Calculated properties

Task: estimate the HSE06 result for a B-on-Zn substitution in ZnSiO3 ilmenite (1 of 8 replaced).
Answer: theoretical widest band gap in the vicinity of the Fermi level 5.306 eV and theoretical occupied-unoccupied gap 0.000 eV

Task: estimate the r2SCAN result for CdZn₅O₆ (No. 8).
Answer: theoretical widest band gap in the vicinity of the Fermi level 0.785 eV and theoretical occupied-unoccupied gap 0.785 eV

Q: What does HSE06 give for MgCuVO₄ (No. 63)?
A: The theoretical widest band gap in the vicinity of the Fermi level is 2.641 eV and the theoretical occupied-unoccupied gap is 2.641 eV.

Q: What does SCAN+rVV10 give for Pd substituting for Ir in Nb2Ir2GaBi (Fdd2) (1 in 8)?
A: The theoretical widest band gap in the vicinity of the Fermi level is 0.768 eV and the theoretical occupied-unoccupied gap is 0.000 eV.

Q: What does r2SCAN give for the neutral Liᵢ defect in Cs₃MnH₅ (No. 140) (36-atom host supercell)?
A: The theoretical widest band gap in the vicinity of the Fermi level is 1.727 eV and the theoretical occupied-unoccupied gap is 0.053 eV.

Task: estimate the HSE06 result for Ba₂GeP₂ (No. 14).
Answer: theoretical widest band gap in the vicinity of the Fermi level 0.959 eV and theoretical occupied-unoccupied gap 0.959 eV

Q: What does PBEsol give for the Mn(Cr) defect in Rb₃CrO₈ (No. 121) (substituted fraction x = 1/4)?
A: The theoretical widest band gap in the vicinity of the Fermi level is 0.879 eV and the theoretical occupied-unoccupied gap is 0.879 eV.

Task: estimate the HSE06+SOC result for the Hf(Y) defect in YAG (YAG) (No. 230) (substituted fraction x = 1/12).
Answer: theoretical widest band gap in the vicinity of the Fermi level 4.966 eV, theoretical occupied-unoccupied gap 1.201 eV, total magnetization of the cell 0.993 Bohr magnetons, largest local magnetic moment (spin contribution) 0.525 Bohr magnetons and magnitude of the largest atomic orbital magnetic moment 0.039 Bohr magnetons
In the lab, undoped Y3Al5O12 (garnet, Ia-3d) shows a band gap of 6.6 eV.

Q: What does HSE06 give for the neutral Csᵢ defect in Cs₂BiCl₅ (No. 107) (32-atom host supercell)?
A: The theoretical widest band gap in the vicinity of the Fermi level is 2.578 eV, the theoretical occupied-unoccupied gap is 1.552 eV, the total magnetization of the cell is 1 Bohr magnetons and the largest local magnetic moment (spin contribution) is 0.390 Bohr magnetons.

Q: What does HSE06+SOC give for β-silicon nitride (No. 176)?
A: The theoretical widest band gap in the vicinity of the Fermi level is 5.849 eV and the theoretical occupied-unoccupied gap is 5.849 eV.
Experiment gives Si3N4 (amorphous) a band gap of 5.0 eV (stoichiometric).

Q: What does HSE06 give for SrMg₃SnN₄ (No. 8)?
A: The theoretical widest band gap in the vicinity of the Fermi level is 2.043 eV and the theoretical occupied-unoccupied gap is 2.043 eV.

Q: What does r2SCANh give for CrTe₂I (No. 12)?
A: The theoretical widest band gap in the vicinity of the Fermi level is 0.692 eV, the theoretical occupied-unoccupied gap is 0.692 eV and the largest local magnetic moment (spin contribution) is 3.393 Bohr magnetons.

Task: estimate the HSE06 result for the neutral V(As) defect (site 6 of 8) in InGa₃Al₄As₈ (No. 6) (64-atom host supercell).
Answer: theoretical widest band gap in the vicinity of the Fermi level 0.691 eV, theoretical occupied-unoccupied gap 0.000 eV, total magnetization of the cell 1 Bohr magnetons and largest local magnetic moment (spin contribution) 0.114 Bohr magnetons

Q: What does r2SCAN give for the neutral V(Pb) defect in ScPb₂BiO₆ (No. 14) (40-atom host supercell)?
A: The theoretical widest band gap in the vicinity of the Fermi level is 0.895 eV and the theoretical occupied-unoccupied gap is 0.895 eV.

Task: estimate the HSE06 result for the neutral In(Cr) defect in AuInCr₄S₈ (No. 216) (28-atom host supercell).
Answer: theoretical widest band gap in the vicinity of the Fermi level 0.935 eV, theoretical occupied-unoccupied gap 0.935 eV, total magnetization of the cell 21 Bohr magnetons and largest local magnetic moment (spin contribution) 2.984 Bohr magnetons

Q: What does HSE06 give for the Li(Mg) defect in MgAs₂ (No. 98) (substituted fraction x = 1/16)?
A: The theoretical widest band gap in the vicinity of the Fermi level is 1.426 eV and the theoretical occupied-unoccupied gap is 0.000 eV.

Task: estimate the LC-ωPBE result for α-quartz silica.
Answer: theoretical widest band gap in the vicinity of the Fermi level 13.50 eV and theoretical occupied-unoccupied gap 13.50 eV
Experiment gives SiO2 (P3221) a band gap of 9.0 eV (quartz, approximate).

Q: What does r2SCAN0 give for the neutral V(Cl) defect (5-fold site) in Rb₂TaSCl₅ (No. 107) (36-atom host supercell)?
A: The theoretical widest band gap in the vicinity of the Fermi level is 2.779 eV and the largest local magnetic moment (spin contribution) is 0.727 Bohr magnetons.

Task: estimate the DSH result for a neutral O vacancy in MgSnC2O6 (R-3) (40-atom cell).
Answer: theoretical widest band gap in the vicinity of the Fermi level 5.100 eV and theoretical occupied-unoccupied gap 5.100 eV

Task: estimate the LDA result for Ta2NbSbO10 (Cm).
Answer: theoretical widest band gap in the vicinity of the Fermi level 2.269 eV and theoretical occupied-unoccupied gap 2.269 eV

Task: estimate the HSE06+D3(BJ) result for Hf6Ti6TeS11Se12 (P31m).
Answer: theoretical widest band gap in the vicinity of the Fermi level 0.485 eV and theoretical occupied-unoccupied gap 0.485 eV

Q: What does HSE06 give for the neutral Inᵢ defect in In₈P₅As₃ (No. 156) (48-atom host supercell)?
A: The theoretical widest band gap in the vicinity of the Fermi level is 0.455 eV and the theoretical occupied-unoccupied gap is 0.000 eV.

Task: estimate the HISS result for CoPtF₆ (No. 163).
Answer: theoretical widest band gap in the vicinity of the Fermi level 4.899 eV, theoretical occupied-unoccupied gap 4.899 eV and largest local magnetic moment (spin contribution) 2.757 Bohr magnetons

Q: What does HSE06 give for the Cr(Ag) defect (site 2 of 2) in Ag₃AsS₄ (silver thioarsenate) (No. 31) (substituted fraction x = 1/12) (remark: doubtful)?
A: The theoretical widest band gap in the vicinity of the Fermi level is 0.371 eV.